Simulation summary

amorphous In-Ga oxide (In:Ga = 1:1), Ga atom (neighbours O at 1.82, 1.83, 1.86 and 1.87 Å; nearest metal Ga at 3.16 Å; 3.92 Å from the defect) at an O vacancy holding one H (charge 0; as H on metal; the missing O was bonded to 3 In and 1 Ga; nearest metals Ga at 1.7 Å, In at 2.2 Å, In at 2.7 Å, In at 2.8 Å and Ga at 3.5 Å) | HSE06 on r2SCAN geometries (remark: not checked against measurements; a learned potential made the glass; this method's Ga and In couplings were 30 to 70% too small in two measured radicals; the isotropic part lacks core polarization; this form is never the stable one in HSE06) | ⁶⁹Ga isotropic hyperfine coupling constant: 95.0 MHz | ⁶⁹Ga principal hyperfine coupling (smallest in magnitude): 90.0 MHz | ⁶⁹Ga HFC tensor principal value of intermediate magnitude: 91.0 MHz | principal ⁶⁹Ga hyperfine coupling constant of largest magnitude: 104 MHz
Tm-doped tetragonal (P42/nmc) HfO2 with Tm on 6.25% of cation sites and compensating vacancies on 1.56% of O sites, cell and ions relaxed to zero stress, single Hf30Tm2O63 SQS cell | r2SCAN+rVV10 | crystal density: 10.526 g cm⁻³ | effective frequency of the polar lattice vibrations: 171 cm^-1
*CH3NH → *CH3N + *H on NiAl(100) (Al-terminated) | harmonic transition-state theory on rev-vdW-DF2 (remark: this method missed its lab check on barriers) | log10 k_fwd (s⁻¹) at 200 °C: 3.1 | log10 k_fwd (s⁻¹) at 300 °C: 4.9 | log10 k_fwd (s⁻¹) at 400 °C: 6.2 | 300 °C reverse rate constant per site at unit coverages, log10(k/s⁻¹): 5.6
diamond (carbon), substitutional magnesium atom, total magnetization (μB): 1 for q = -1, 0 for q = -2 | r²SCAN (remark: such energies were too low in their lab check) | vertical photoluminescence energy for electron capture at charge -1: 1.80 eV | vertical optical ionization energy, hole to the valence band, initial charge state -1: 2.56 eV
β-Si3N4(0001) with 6.0 NH2 and 6.0 NH per nm², one impact of a neutral 25 eV Ar atom, incident along the normal, on a line that passes 1.55 Å from H 0.1 Å above the top and 0.40 Å from H 0.8 Å below the top, slab at 0 K | r2SCAN molecular dynamics (remark: one trajectory, not a mean) | largest depth attained by Ar along the inward normal from the uppermost host atom (negative above it): 1.19 angstrom | projectile–H d_min over the whole run: 1.64 angstrom | projectile–N d_min over the whole run: 1.75 angstrom | projectile–Si d_min over the whole run: 2.42 angstrom | maximum recoil energy E_r,max of Si slab atoms: 1.23 eV | maximum recoil energy E_r,max of N slab atoms: 7.56 eV
interstitial O near the interface of Al2O3 on cation-terminated In0.5Ga0.5As(001), 3.0 Å into the In0.5Ga0.5As from interface 2, the lower cation-terminated (001) face of In0.5Ga0.5As against Al2O3, bonded to 1 As + 1 Ga at charge 0, bonded to 2 Al + 1 Ga at charge -2, Fermi level at the VBM of In0.5Ga0.5As, against O2 molecules | HISS (remark: one site in one model; its depth differs with its charge; not checked against measurements) | defect formation energy E_f for q = -2: 0.76 eV
monoclinic hafnia (P2_1/c), tungsten–vacancy defect pair (W_Hf–V_O), O site with Hf coordination number 3 and average bond distance 2.08 Å, supercell moment 2 μB for charge -2, 1 μB for charge -3 | DD-r2SCAN (remark: the spin is unsure) | (2-/3-) defect level above the top of the valence band: 5.57 eV | (2-/3-) defect level below the bottom of the conduction band: 1.01 eV
near-interface N dangling bond back-bonded to two Si for Si3N4 on polar Al0.25Ga0.75N faces, 2.4 Å into the amorphous Si3N4 from interface 2, the N face, (000-1), of Al0.25Ga0.75N against Si3N4, total charge 0, reaction: N• + H2 → N-H + H | HSE (remark: one path at one site in one model; not checked against measurements) | ΔE(∞), reactants and products each at infinite separation: 0.34 eV
WF6(g) + 3 CH3CH(CH3)OH(g) → W(s) + 3 CH3C(CH3)O(g) + 6 HF(g) | r2SCAN+rVV10//rev-vdW-DF2 (remark: this method missed its lab check, putting depositions too far uphill) | electronic energy change of the reaction, ΔE: 5.50 eV | ΔG at 200 °C with each gas at 1 bar: 1.46 eV | ΔG at 300 °C with each gas at 1 bar: 0.70 eV | ΔG at 400 °C with each gas at 1 bar: -0.06 eV
Au atom dissolved interstitially in amorphous Ru46W28N26, inserted into the largest voids, then relaxed, average over sites | r²SCAN (remark: a learned potential made the glass) | Bader charge of Au at the transition state of the easiest hop: -0.42 e | volume assigned to gold by Bader partitioning at the transition state of the lowest-activation-energy hop: 19.2 Å³ | μ(Au) at the saddle point, lowest-barrier hop: 0 Bohr magnetons | nearest-neighbor distance of Au at the saddle point of the lowest-barrier hop: 2.50 angstrom
Si(111) capped by a monolayer of F, one on each topmost Si, etch step ClF(g) → Cl (on the site's own Si) + F (on the site's own Si), with the surface's Si-Si (the named bond) and Si-F parted, and Si-F formed (the first reaction of ClF near the Si-Si back bond of (*Si)3SiF), 1.15 nm^2 surface supercell | transition-state theory on rev-vdW-DF2//r2SCAN+rVV10 (remark: r2SCAN+rVV10 missed its lab check on barriers; another bond may react more easily) | common logarithm of the reaction frequency per free site in s⁻¹ at 25 °C, gas supplied at 1 Torr: -1.6 | common logarithm of the reaction frequency per free site in s⁻¹ at 250 °C, gas supplied at 1 Torr: 0.4 | common logarithm of the reaction frequency per free site in s⁻¹ at 600 °C, gas supplied at 1 Torr: 1.6 | log10 of the rate coefficient in s⁻¹ for crossing the activation barrier from the adsorbed state, 25 °C: 7.3
silylated SiO2 (α-cristobalite, (101) face) with 2.4 –OSi(CH₃)₃ and 2.4 residual OH per nm², Al atom (bonded to H and 2 C, and to O of the surface) of intact adsorbed AlHMe2, surface coverage 0.61 nm⁻² | PBEsol ΔSCF on r2SCAN+rVV10 geometries (remark: not checked against measurements; one of several forms of this termination) | core-level Al 2p3/2 binding-energy shift (relative to Al bonded to H and 2 C in gaseous AlHMe2): -2.35 eV
*CNH2 → *CNH + *H on the Co/Si-terminated CoSi2(110) facet | harmonic transition-state theory on rev-vdW-DF2 (remark: this method missed its lab check on barriers) | log10 k_fwd (s⁻¹) at 200 °C: 3.8 | log10 k_fwd (s⁻¹) at 300 °C: 5.4 | log10 k_fwd (s⁻¹) at 400 °C: 6.5 | 300 °C reverse rate constant per site at unit coverages, log10(k/s⁻¹): 4.7
tetragonal STO, technetium replacing titanium, charge -1, spin 1, about C2h symmetry, nucleus: Ti with 6 O at 1.87 to 2.00 Å, 3.88 Å from the atom with the most spin, mean of 2 alike | PBEsol on HSE06 geometries (remark: hardly checked against measurements for such a metal; some of the distortion may be the host's own) | ⁴⁷Ti Fermi contact term a_iso: 0.46 MHz | axial component of the ⁴⁷Ti hyperfine tensor, (A∥ − a_iso)/2: -0.35 MHz
breakup of the adsorbed Ir(hfac)(CO)2 complex into surface-bound Ir(CO)2 and hfac fragments on the iridium (100) surface, hfac: hexafluoroacetylacetonate | RPBE//rev-vdW-DF2 (remark: this method puts whole depositions too far uphill) | ΔE_rxn (species adsorbed separately): -0.83 eV
reaction Rh(hfac)(CO)2* → Rh(hfac)(CO)* + CO* on Rh(111) precovered with 10.2 Si per nm², 1.57 nm² cell, hfac: hexafluoroacetylacetonate | rev-vdW-DF2 (remark: this method missed its lab check on clean surfaces' barriers; the barrier may be too high, as the path starts above the reactants' lowest state) | TS energy vs. gas-phase reactant: -1.79 eV
argutite (germania), aluminum–gallium defect pair (Al_Ge–Ga_Ge), lowest formation energy configuration for each q | HSE (remark: the supercell may bias an open shell's anisotropy; not checked against measurements) | ΔE_f (q = 0) at a hydrostatic volume change ΔV/V_0 = -1.5%: 94 meV | ΔE_f (q = 0) at a hydrostatic volume change ΔV/V_0 = +1.5%: -95 meV | change in defect formation energy at -2% biaxial strain in the (001) plane for charge state 0: 149 meV | change in defect formation energy at +2% biaxial strain in the (001) plane for charge state 0: -122 meV | formation energy relative to the unstrained crystal at -1% strain under [100] uniaxial stress, defect charge 0: 17 meV | formation energy relative to the unstrained crystal at +1% strain under [100] uniaxial stress, defect charge 0: -20 meV
amorphous In-Ga oxide (In:Ga = 1:2), O atom (bonded to 2 In and 2 Ga at 1.89 to 2.39 Å), defect-free, quenched sample 5 | HSE06 on r2SCAN geometries (remark: such values missed their lab check; a learned potential made the glass) | oxygen-17 quadrupolar coupling C_Q: -2.28 MHz
alpha-aluminum oxide, copper at an interstitial site, total magnetization (μB): 0 for q = +1, 1 for q = 0 | HISS (remark: one charge is never the lowest (negative U)) | mass-weighted atomic displacement between the relaxed +1 and 0 charge states: 2.89 amu^½ Å | maximum displacement of any atom between the q = +1 and q = 0 geometries: 0.29 angstrom
SiH2CH3/PtSi(011) (b < a < c setting, Si-terminated) with 15.8 Si/nm² preadsorbed, cell cross-section 1.58 nm^2 | rev-vdW-DF2 (remark: the surface itself rearranges; the layer rearranges into a lower form than its reference; the search may have missed a lower arrangement of the layer) | shortest bond from adsorbate Si to surface Si: 2.36 angstrom | C–H bond length in the adsorbate: 1.10 angstrom | C–Si bond length in the adsorbate: 1.88 angstrom | Si–H bond length in the adsorbate: 1.50 angstrom
F⁻-induced Si–Sn bond scission in the SiGeSn model cluster SiH2(OH)-SnH3 in water, 3 extra explicit H2O, [etchant] = 1 M, associative pathway | ωB97M-V/SMD//B3LYP-D4 (remark: this method missed its lab check; rough, as its top isn't a saddle) | gas-phase electronic contribution to the activation free energy at 25 °C: -96.6 kJ/mol | continuum solvation contribution to ΔG‡ at 25 °C: 67.1 kJ/mol | zero-point energy contribution to the Gibbs free energy of activation at 25 °C: 10.5 kJ/mol | thermal enthalpy part of the Gibbs energy barrier at 25 °C: -2.1 kJ/mol | entropic contribution (−TΔS‡) to the Gibbs free energy of activation at 25 °C: 56.0 kJ/mol
reaction Ta(CH3)3Cl2(g) + SiH3N(CH3)2(g) → Ta(N(CH3)2)(CH3)2Cl2(g) + SiH3CH3(g) (ligand exchange) | transition-state theory with Eckart tunneling on PW6B95-D3(BJ)//ωB97X-D3(BJ) (remark: not checked against measurements) | log10 of the bimolecular rate constant in cm³/(molecule·s) at 100 °C (high-pressure limit): -28.1 | log10 of the bimolecular rate constant in cm³/(molecule·s) at 200 °C (high-pressure limit): -25.9 | log10 of the bimolecular rate constant in cm³/(molecule·s) at 300 °C (high-pressure limit): -24.3 | log10 of the bimolecular rate constant in cm³/(molecule·s) at 400 °C (high-pressure limit): -23.2
a bilayer of α-In2Se3-type Al2Se3 (fourfold side down) on α-In2Se3-type Al2Se3 (fourfold side up) sliding from AcBbA BaAcB to AcBbA CbBaC stacking, sites lettered from the bottom, anions in capitals | rev-vdW-DF2 (remark: not checked against measurements; sensitive to the choice of valence shells; a change to the β form may be easier than sliding) | sliding barrier (out of AcBbA CbBaC stacking): 16.16 meV per unit cell | sliding barrier per area (out of AcBbA CbBaC stacking): 1.316 meV/Å² | sliding barrier (out of AcBbA BaAcB stacking): 12.13 meV per unit cell
rhombohedral bismuth(III) selenide (R-3m), argon at an interstitial site | r2SCAN+rVV10 (remark: the guest may have taken a host atom's site) | Q_Bader(Ar), q = +2: -0.04 e
InAl3As4 (P-43m), interstitial Ar, an ordered alloy | HSE (remark: the carriers may be the host's own; a lower state may be missing; a charge may not be stable; this method missed its lab check) | highest stable charge state: 2 e | lowest thermodynamically stable charge state: 0.00 e
one additional H atom incorporated in an amorphous Ta4N matrix, one structural model, energetically preferred site, distances to Ta: 1.95, 1.98, 2.06, 2.09 Å | r²SCAN (remark: a learned potential made the glass) | vibration frequency of the softest of the three hydrogen modes in a static host: 724 cm^-1 | H vibrational frequency (host atoms fixed, middle of three modes): 1221 cm^-1 | vibration frequency of the stiffest of the three hydrogen modes in a static host: 1287 cm^-1
amorphous InZnO_x (In/Zn = 5/1), O atom (bonded to 4 In; 2.73 Å from the defect) at an O vacancy (charge +2; the missing O was bonded to 4 In; nearest metals In at 2.4 Å, In at 2.4 Å, In at 2.5 Å, In at 2.6 Å and Zn at 3.7 Å) | LAK on r2SCAN geometries (remark: such values missed their lab check; a learned potential made the glass) | oxygen-17 quadrupolar coupling C_Q: -2.17 MHz
bare (100) surface of TiN, ordered monolayer of the phosphonic acid C6H2F5O3P (R-PO(OH)2 → RPO3H* + ½ H2, R = pentafluorophenyl), molecular coverage 3.74 nm⁻², 2 per periodic cell | optB88-vdW on rev-vdW-DF2 geometries (remark: not checked against measurements) | SAM formation energy per molecule vs the unfunctionalized surface and gas-phase precursor (negative if exothermic): -3.86 eV
amorphous indium gallium zinc oxide with an atomic ratio of In:Ga:Zn = 5:1:3, O atom (bonded to 2 In and 1 Ga; 2.61 Å from the defect) at an O vacancy holding one H (charge -1; as H on metal; the missing O was bonded to 4 In; nearest metals In at 1.8 Å, In at 1.9 Å, In at 2.1 Å, In at 2.8 Å and Ga at 3.7 Å) | r²SCAN (remark: such values missed their lab check; a learned potential made the glass; it may ionize in a larger cell; metals trap two of the electrons, and in HSE06 such forms are almost never as stable as charge +1) | oxygen-17 quadrupolar coupling C_Q: 5.74 MHz | electric-field-gradient (EFG) asymmetry η: 0.61
Ta4N3 (I4/mmm), cadmium replacing tantalum, B1-derived structure with ordered vacancies, energetically preferred inequivalent site | r²SCAN | QTAIM atomic charge q(Cd): 0.61 e | μ(Cd): 0 Bohr magnetons | relaxation volume ΔV_rel: 4.1 Å³ | minimum Cd-N distance: 2.32 angstrom | minimum Cd-Ta distance: 2.80 angstrom
layered hexagonal (held flat) GaN with Fe on 8.33% of the cation sites, stress-free, one quasi-random Ga44Fe4N48 cell | LDA (remark: not checked against measurements) | lattice parameter a: 3.285 angstrom | c lattice parameter: 4.651 angstrom
amorphous indium gallium zinc oxide with an atomic ratio of In:Ga:Zn = 1:1:2, O atom (bonded to 2 In and 1 Zn; 3.69 Å from the defect) at an O vacancy with one H 4.3 Å away (charge -1; as H on metal; the missing O was bonded to 2 In and 2 Zn; the metals nearest to the vacant site are In at 1.7 Å, Zn at 1.9 Å, Zn at 2.0 Å, Zn at 2.6 Å and Zn at 3.3 Å) | HSE06 on r2SCAN geometries (remark: such values missed their lab check; a learned potential made the glass; it may ionize in a larger cell; metals trap two of the electrons, and in HSE06 such forms are almost never as stable as charge +1; includes a lasting rearrangement of the glass; the sign means little, as η is near 1) | oxygen-17 quadrupolar coupling C_Q: -3.06 MHz